baddeleyite (ZrO<sub>2</sub>), Ni<sub>Zr</sub> center, charge +1, spin 1/2, about C1 symmetry, nucleus: Ni with 6 O at 1.84 to 2.05 Å, part of the defect, 1.93 Å from the atom with the most spin
functional: HSE06 hybrid DFT
remark: transition-metal guests' couplings missed their lab check; a lower, rearranged state exists; the orbital term is left out, and may be large
axial ⁶¹Ni hyperfine coupling b (A∥ = a + 2b): -1.39 MHz

sapphire (Al<sub>2</sub>O<sub>3</sub>), Ni<sub>i</sub> center, charge +3, spin 1/2, about Ci symmetry, nucleus: Ni with 6 O at 1.85 to 1.98 Å and 2 Al at 2.27 to 2.28 Å, part of the defect and with the most spin
functional: HSE06 hybrid DFT
remark: transition-metal guests' couplings missed their lab check; the orbital term is left out, and may be large
axial ⁶¹Ni hyperfine coupling b (A∥ = a + 2b): -72.5 MHz